At the hybrid DFT (HSE06) level, ordered Mg0.5Zn0.5S in Pna2_1, #33 (+0.5% biaxial strain in the (001) plane) shows a calculated direct gap Eg,dir of 3.976 eV.
At the rVV10 level, LuAlBr4Cl2 in C2, #5 shows a bulk modulus B of 19 GPa.
At the DFT (PBEsol) level, CuNi4AlP in P4/mmm, #123 (on the lattice of PdNi4AlP) shows an e-ph resistivity at 300 K (I ∥ ab) of 11.52 μΩ cm, a phonon-limited resistivity along the c axis at 300 K of 6.635 μΩ cm, an e-ph coupling constant of 0.191 and an electron mean free path (EMFP) at 300 K of 14.07 nm.
At the r2SCAN+SOC level, CaCu2Ga3 in P6/mmm, #191 shows a heat of formation of -0.35 eV per atom.